Computed values

When (cyclopentadienyl)trimethoxohafnium adsorbed on methylated amorphous SiO2 (a model of SiOCH), with 2.8 Si-CH3 and 1.4 OH per nm² (1.45 nm² cell) is calculated with HSE06-D3(BJ)//r²SCAN+rVV10 (remark: not checked against measurements; one patch of a glass that a learned potential made; the slab may have a lower form), the adsorption energy for molecular (undissociated) adsorption, negative if favourable is -1.13 eV.